Simulation summary

triclinic Co3Fe4O24P6 (P-1) / r²SCAN+U (on a learned potential's structures, which DFT didn't relax again where its forces were small, with any size correction from that potential's own relaxations) / interstitial Cu migration barrier along the lowest-energy path: 1.451 eV
monticellite (CaMgO4Si) (Pnma) / r²SCAN (on a learned potential's structures, which DFT didn't relax again where its forces were small, with any size correction from that potential's own relaxations) / interstitial Cu migration barrier along the lowest-energy path: 0.677 eV
forsterite (Mg2O4Si) / r²SCAN (on a learned potential's structures, which DFT didn't relax again where its forces were small, with any size correction from that potential's own relaxations) / interstitial Cu migration barrier along the lowest-energy path: 0.982 eV
LiTaSiO5 (C2/c) / r²SCAN (on a learned potential's structures, which DFT didn't relax again where its forces were small, with any size correction from that potential's own relaxations) / interstitial Cu migration barrier along the lowest-energy path: 0.377 eV
cubic GeO3Sr (Pm-3m) / r²SCAN (on a learned potential's structures, which DFT didn't relax again where its forces were small, with any size correction from that potential's own relaxations) / interstitial Cu migration barrier along the lowest-energy path: 0.995 eV
garnet-type Al2Co3O12Si3 / r²SCAN+U (on a learned potential's structures, which DFT didn't relax again where its forces were small, with any size correction from that potential's own relaxations) / interstitial Cu migration barrier along the lowest-energy path: 1.233 eV
orthorhombic Al6O11Sr2 (Pnnm) / r²SCAN (on a learned potential's structures, which DFT didn't relax again where its forces were small, with any size correction from that potential's own relaxations) (remark: here with no correction for the supercell's size) / interstitial Cu migration barrier along the lowest-energy path: 1.766 eV
monoclinic O4Y2 (C2/m), ion: Cu, by: interstitial, directions: 1 / r²SCAN (on a learned potential's structures, which DFT didn't relax again where its forces were small, with any size correction from that potential's own relaxations) / interstitial Cu migration barrier along the lowest-energy path: 1.231 eV
orthorhombic CrMgO4V (Imma) / r²SCAN+U (on a learned potential's structures, which DFT didn't relax again where its forces were small, with any size correction from that potential's own relaxations) / interstitial Cu migration barrier along the lowest-energy path: 0.92 eV
tetragonal BaO2 / r²SCAN (on a learned potential's structures, which DFT didn't relax again where its forces were small, with any size correction from that potential's own relaxations) / interstitial Cu migration barrier along the lowest-energy path: 0.178 eV
X2-O5Sc2Si / r²SCAN (on a learned potential's structures, which DFT didn't relax again where its forces were small, with any size correction from that potential's own relaxations) (remark: here with no correction for the supercell's size) / interstitial Cu migration barrier along the lowest-energy path: 0.453 eV
orthorhombic LiMnO4V (Cmcm) / r²SCAN+U (on a learned potential's structures, which DFT didn't relax again where its forces were small, with any size correction from that potential's own relaxations) / interstitial Cu migration barrier along the lowest-energy path: 0.434 eV
orthorhombic LaO3Sc (Pnma) / r²SCAN (on a learned potential's structures, which DFT didn't relax again where its forces were small, with any size correction from that potential's own relaxations) / interstitial Cu migration barrier along the lowest-energy path: 0.408 eV
orthorhombic MgO3Zn2 (Immm), ion: Cu, by: interstitial, directions: 1 / r²SCAN (on a learned potential's structures, which DFT didn't relax again where its forces were small, with any size correction from that potential's own relaxations) / interstitial Cu migration barrier along the lowest-energy path: 0.282 eV
tetragonal ordered Mg0.2Hg0.8Te (I-4m2), ion: Cu, by: interstitial, directions: 1 / r²SCAN+rVV10 (on a learned potential's structures, which DFT didn't relax again where its forces were small, with any size correction from that potential's own relaxations) / interstitial Cu migration barrier along the lowest-energy path: 0.3 eV
tetragonal GeHfO4 (I4_1/a), ion: Cu, by: interstitial, directions: 1 / r²SCAN (on a learned potential's structures, which DFT didn't relax again where its forces were small, with any size correction from that potential's own relaxations) (remark: here with no correction for the supercell's size) / interstitial Cu migration barrier along the lowest-energy path: 0.77 eV
CaTi5O11 (Pnma) / r²SCAN+U (on a learned potential's structures, which DFT didn't relax again where its forces were small, with any size correction from that potential's own relaxations) (remark: here with no correction for the supercell's size) / interstitial Cu migration barrier along the lowest-energy path: 0.76 eV
ferberite (FeO4W), ion: Cu, by: interstitial, directions: 1 / r²SCAN (on a learned potential's structures, which DFT didn't relax again where its forces were small, with any size correction from that potential's own relaxations) / interstitial Cu migration barrier along the lowest-energy path: 0.171 eV
tetragonal GeHf3O8 (I-42m) / r²SCAN (on a learned potential's structures, which DFT didn't relax again where its forces were small, with any size correction from that potential's own relaxations) / interstitial Cu migration barrier along the lowest-energy path: 1.138 eV
monoclinic double perovskite Ba2NbNdO6 (C2/m) / r²SCAN (on a learned potential's structures, which DFT didn't relax again where its forces were small, with any size correction from that potential's own relaxations) (remark: here with no correction for the supercell's size) / interstitial Cu migration barrier along the lowest-energy path: 1.169 eV
cubic O3Y2 (Ia-3), ion: Cu, by: interstitial, directions: 1 / r²SCAN (on a learned potential's structures, which DFT didn't relax again where its forces were small, with any size correction from that potential's own relaxations) / interstitial Cu migration barrier along the lowest-energy path: 0.831 eV
ZrSiO4 (I41/amd) / r²SCAN (on a learned potential's structures, which DFT didn't relax again where its forces were small, with any size correction from that potential's own relaxations) / interstitial Cu migration barrier along the lowest-energy path: 0.035 eV
triclinic Ga2La8O19Ti2 (P-1), ion: Cu, by: interstitial, directions: 1 / r²SCAN (on a learned potential's structures, which DFT didn't relax again where its forces were small, with any size correction from that potential's own relaxations) (remark: here with no correction for the supercell's size) / interstitial Cu migration barrier along the lowest-energy path: 0.681 eV